Simulation summary

B3LYP-D4/C-PCM predicts that the transition state for hydrolytic cleavage of the Sc-O bond of the ScCl₂(H₂O)-OSc(OH)₂(H₂O) cluster of Sc₂O₃ under acid attack by H₃O⁺ in water (3 further explicit waters, etchant at 1 mol/L, hydrolysis; at this point: Sc-O breaks) has a Sc–O distance to the leaving group of 3.109 Å and a magnitude of the imaginary frequency ν‡ of 80 cm^-1.